Simulation summary

Task: estimate the r2SCAN+rVV10 result for Ge₂SbSe₃ (P2₁/m, monoclinic).
Answer: width of hyperbolic range 0.26 eV and mean interband ε2 from 800 to 2500 nm 8.1

Task: estimate the r²SCAN result for Ti₂Cr₃Si (R3̄m, rhombohedral).
Answer: width of hyperbolic range 0.00 eV and mean interband ε2 from 800 to 2500 nm 42

Task: estimate the r²SCAN result for Au₄InSn₅ (Immm, orthorhombic).
Answer: width of hyperbolic range 0.00 eV and mean interband ε2 from 800 to 2500 nm 65

Task: estimate the r²SCAN result for Ca2Zn3Ga5 (Ibam).
Answer: width of hyperbolic range 0.00 eV and mean interband ε2 from 800 to 2500 nm 20

Task: estimate the r²SCAN result for RhPt₃Al₂ (Pmc2₁, orthorhombic).
Answer: width of hyperbolic range 0.00 eV and mean interband ε2 from 800 to 2500 nm 42

Q: What does r2SCAN+rVV10 give for Sn₆AsTe₃Se₂ (C2/m, monoclinic)?
A: The width of hyperbolic range is 0.00 eV and the mean interband ε2 from 800 to 2500 nm is 21.

Q: What does r²SCAN give for Sc₄RhAu₃ (Pmmm, orthorhombic)?
A: The width of hyperbolic range is 0.00 eV and the mean interband ε2 from 800 to 2500 nm is 15.

Task: estimate the r²SCAN result for Sr2Pt4Ga3Sb (P-4m2).
Answer: width of hyperbolic range 0.00 eV and mean interband ε2 from 800 to 2500 nm 37

Task: estimate the r²SCAN result for V₂Rh₆Pt (C2/m, monoclinic).
Answer: width of hyperbolic range 0.00 eV and mean interband ε2 from 800 to 2500 nm 100

Q: What does r2SCAN+rVV10 give for Pd2TeSe3 (C2/m)?
A: The width of hyperbolic range is 0.00 eV and the mean interband ε2 from 800 to 2500 nm is 50.

Task: estimate the r²SCAN result for Sc6Zn2Al (Immm).
Answer: width of hyperbolic range 0.00 eV and mean interband ε2 from 800 to 2500 nm 41

Task: estimate the r²SCAN result for VCo₂Ni (P4/mmm, tetragonal).
Answer: width of hyperbolic range 0.00 eV and mean interband ε2 from 800 to 2500 nm 49